| compound | symmetry | system | experiment | functional | result |
|---|---|---|---|---|---|
| SiH3F | P21/c | +0.75% shear strain between [001] and [010] | - | DD-r2SCANH | theoretical minimum direct band gap 10.53 eV |
| monoclinic AgCNS | - | shear strain of +6.75% between the [100] and [010] directions | - | evGW0@r2SCAN | theoretical minimum direct band gap 4.196 eV |
| Y2In3GaN6 | P4mm | at 5 GPa | - | PBEsol | average volume per atom 12.5 Å3/atom |
| Sb2InSn | #123 | biaxial ε_∥ = -1%, (001) plane | - | r2SCAN-L | theoretical electronic band gap 0.00 eV |
| ordered GaSe0.75S0.25 | #186 | ε_[1-100] = +1.2%, uniaxial | - | r2SCAN+D3(BJ) | average volume per atom 23.9 Å3/atom |
| AgZnCdTlS4 | #40 | - | - | PBEsol | average volume per atom 23.3 Å3/atom |
| Ni3C | #182 | biaxial ε_∥ = +2.25%, (10-10) plane | unstrained Ni3C (R-3c): density = 7.957 g/cm³ (298 K) | r2SCAN | c-axis length 4.375 angstrom; crystal density 8.008 g/cm3; average nearest-neighbour interatomic distance 1.875 angstrom; distance from carbon to the closest atom in its first coordination shell 1.874 angstrom; longest center-to-vertex distance in the C coordination polyhedron 1.894 angstrom; lattice strain perpendicular to the (10-10) planes -2.371 % |
| Cs4InCuAs2 | #12 | - | - | r2SCAN | crystal density 4.862 g/cm3; average nearest-neighbour interatomic distance 3.051 angstrom; lattice parameter along the a axis 8.598 angstrom; b lattice parameter 11.35 angstrom; c-axis length 6.026 angstrom; lattice parameter β (conventional cell) 92.23 deg |
| TiNb4 | #12 | ε_[100] = +1.6%, uniaxial | - | r2SCAN | lattice parameter along the a axis 14.06 angstrom; b lattice parameter 4.587 angstrom; c-axis length 2.811 angstrom; crystal density 7.780 g/cm3; average nearest-neighbour interatomic distance 2.808 angstrom; distance from titanium to the closest atom in its first coordination shell 2.811 angstrom |
| Fe2CoAlC | #123 | at 6 gigapascals | - | HSE06 | near-Fermi-level density of states (DOS, window half-width ≈ 0.2 eV) 0.235 states/eV per atom; degree of spin polarisation around E_F -26.60 %; maximum atom-resolved spin moment 2.329 μB |
| Ag2Se3 | #71 | - | - | PBEsol | formation enthalpy 0.09 eV/atom |
| C12H20CoN2O12 | #12 | at 1.5 gigapascals | - | rVV10 | lattice parameter along the a axis 11.44 angstrom; b lattice parameter 9.586 angstrom; c-axis length 7.382 angstrom; crystal density 1.819 g/cm3; average nearest-neighbour interatomic distance 1.127 angstrom; distance from carbon to the closest atom in its first coordination shell 1.085 angstrom |